Compound & Symmetry & Theory & Remark & Result \\
\hline
CaNiIn4 & Cmcm & LAK & not checked against measurements & G/A (ballistic) across (111) 0.520 ×10¹⁵ S/m²; ⟨G/A⟩ in the ballistic limit, averaged over all plane normals 0.459 ×10¹⁵ S/m² \\
Ta3B4 & Immm & LAK & not checked against measurements & G/A (ballistic) across (111) 0.714 ×10¹⁵ S/m²; ⟨G/A⟩ in the ballistic limit, averaged over all plane normals 0.698 ×10¹⁵ S/m² \\
α-MoB & - & LAK & not checked against measurements & G/A (ballistic) across (001) 0.582 ×10¹⁵ S/m²; G/A (ballistic) across (100) 0.784 ×10¹⁵ S/m²; G/A (ballistic) across (110) 0.765 ×10¹⁵ S/m²; G/A (ballistic) across (101) 0.780 ×10¹⁵ S/m²; G/A (ballistic) across (111) 0.762 ×10¹⁵ S/m²; ⟨G/A⟩ in the ballistic limit, averaged over all plane normals 0.722 ×10¹⁵ S/m² \\